Crystal  Symmetry  Case  Method  Result
Ge7PbSeTe7  Cm  -  DFT-r2SCAN  lattice parameter a 15.13 Å; b 4.202 Å; lattice constant c 14.58 Å; D_calc 6.115 g/cm3; mean NN distance 2.781 Å; β angle of the conventional unit cell 98.72 deg
Cd2MgO5Zn2  P1  -  DFT-r2SCAN  lattice parameter a 3.346 Å; b 4.657 Å; lattice constant c 9.097 Å; D_calc 5.676 g/cm3; mean NN distance 2.012 Å; shortest center-to-vertex distance in the Zn coordination polyhedron 1.956 Å
AsBi6PSc8  Immm  +1% (100) biaxial strain  DFT-r2SCAN  lattice parameter a 8.182 Å; b 8.427 Å; lattice constant c 11.85 Å; D_calc 6.992 g/cm3; mean NN distance 2.869 Å; shortest center-to-vertex distance in the Bi coordination polyhedron 2.939 Å
MnPd6Ta  P4/mmm  -  DFT-PBEsol  lattice parameter a 5.503 Å; lattice constant c 3.872 Å; D_calc 12.38 g/cm3; mean NN distance 2.735 Å